Computed values

Q: What does r2SCAN+rVV10 give for the As$_2$STi$_5$ (100) surface [Pbam, orthorhombic] (d$_{slab}$ = 10.2 Å)?
A: The work function is 3.81 eV.

Q: What does rVV10 give for ScSeCl [Pmmn]?
A: The lowest optical phonon at the zone centre (negative if imaginary) is 81.96 cm⁻¹.

Q: What does WC give for the (10-10) surface of Zr2V3Pt [P63/mmc] (4.4 Å film)?
A: The density of states within about 0.2 eV of the Fermi level is 1.635 states/eV per atom.

Q: What does r²SCAN give for a neutral S interstitial in HgIn2S4 [I41/amd] (28-atom cell)?
A: The net spin moment of the cell is 0.000 μB and the largest spin moment on one atom is 0.000 μB.

Task: estimate the HSE06+D3 result for PtSe$_6$Sn$_2$ [C2/m, monoclinic].
Answer: density 6.721 g/cm³, mean distance to the nearest neighbour 2.581 Å, lattice constant a 13.87 Å, lattice constant b 3.777 Å, lattice constant c 8.838 Å and β of the conventional cell 104.7 °

Q: What does GGA-PBEsol give for the HgSnYb (11-20) surface [P6$_3$mc, hexagonal] (d$_{slab}$ = 4.8 Å) (remark: doubtful: the cells may differ in a second way, such as a distortion that only some of them made, so their differences needn't come from the stated change)?
A: The density of states within about 0.2 eV of the Fermi level is 1.761 states/eV per atom.

Q: What does GLLB-SC give for the (11-20) surface of BeCdZnTe3 [P3m1] (6.4 Å film)?
A: The theoretical smallest direct gap is 3.074 eV.

Q: What does GGA-PBEsol give for a neutral indium-on-gold antisite defect in AuIn$_5$Sc [P4/mmm, tetragonal] (supercell size: 28 atoms)?
A: The density of states within about 0.4 eV of the Fermi level is 0.449 states/eV per atom.